DFT-r2SCAN gives SrAg4Sb2(10-10) surface (#166) (4.1 Å film) a mean distance to the nearest neighbour of 2.806 Å, a distance between the film's outermost nuclei of 4.344 Å and a shortest distance between two atoms of 2.676 Å. DFT-PBEsol predicts that CoPdNi(11-20) surface (#156) (7.8 Å film) has a mean distance to the nearest neighbour of 2.398 Å, a distance between the film's outermost nuclei of 6.758 Å and a shortest distance between two atoms of 2.319 Å. DFT-PBEsol gives a (100)-oriented film of Co4Pd3 (about 10 Å thick ({211} on the underlying cubic axes), with Pt for the outermost Pd) a mean distance to the nearest neighbour of 2.463 Å, a height between the outermost atoms of 9.717 Å and a distance from a replaced site to the nearest atom of the rest of the film of 2.559 Å. PBE+D3(BJ) predicts that a free-standing 2D crystal of MoSeTe (#164) (3 layers) has a mean distance to the nearest neighbour of 2.594 Å, a height between the outermost atoms of 16.72 Å and a mean spacing of the layers of 6.614 Å.